DFT results

| Compound | Symmetry | Case | Theory | (+1/0) defect level above the top of the valence band [eV] | Donor ionization energy (+1/0) [eV] | Acceptor ionization energy (0/-1) [eV] | (0/-1) defect level below the bottom of the conduction band [eV] |
|---|---|---|---|---|---|---|---|
| orthorhombic Mg2BO3F | #62 | substitutional N impurity at the O site, site 4c at 0.24 0.25 0.0 | DD-RSH-CAM | 0.74 | 8.54 | 4.93 | 4.34 |
| orthorhombic ZnY2S4 | #62 | substitutional Zr impurity at the Y site, site 4a at 0 0 0 | DD-RSH-CAM | 2.80 | 1.17 | 3.69 | 0.28 |